First-principles data

Crystal	System	Method	Remark	Result
(112) facet of tetragonal MoSi2, Si-terminated, with adsorbed CN	1.24 nm² cell	r²SCAN+rVV10//rev-vdW-DF2	not checked against measurements	adsorbate formation energy, averaged over all adsorbates at 0.8/nm², with respect to CH4(g), NH3(g) and H2(g) 2.62 eV; adsorbate formation energy, averaged over all adsorbates at 3.2/nm², with respect to CH4(g), NH3(g) and H2(g) 2.79 eV; adsorbate formation energy, averaged over all adsorbates at 4.8/nm², with respect to CH4(g), NH3(g) and H2(g) 2.86 eV
carbon adatom layer on the aluminum-terminated Al3Ti(110) surface	1.4 nm² cell	optB88-vdW//rev-vdW-DF2	not checked against measurements; the surface itself rearranges; lies above a mixture of thinner and denser layers in rev-vdW-DF2; may be far too high, as forms that rebuild the surface were set aside	E_f per adsorbate at 8.6 nm⁻² (average, referenced to CH4(g) and H2(g)) 1.66 eV